DFT results

At the r2SCAN+rVV10 level, RbGeCl₃ (R3c, #161) shows a low-frequency dielectric constant of 9.
At the r2SCAN+D4 level, ZnGeCl₄ (P2₁/c, #14) shows a low-frequency dielectric constant of 9.
According to r2SCAN+rVV10, rock salt TlBr has a low-frequency dielectric constant of 15. When TlBr (cubic, Pm-3m) is measured, the static permittivity is 29.8 (298 K).
At the GGA-PBEsol level, K2TaNbO6 (R3m) shows a low-frequency dielectric constant of 92. As measured, KTa0.50Nb0.50O3 (alloy) has a static permittivity of 290 (at 12.5 GHz, 350 nm film on R-plane sapphire, resonant cavity).
According to r2SCAN+rVV10, KUO₂(BO₃) (P1, #1) has a low-frequency dielectric constant of 9.
At the r²SCAN level, SrNpN₃ (Ibam, #72) shows a low-frequency dielectric constant of 40.
According to GGA-PBEsol, RbCdScTe₃ (Cmcm, #63) has a low-frequency dielectric constant of 20.
According to r²SCAN, K₂PdCl₄ (P4/mmm, #123) has a low-frequency dielectric constant of 5.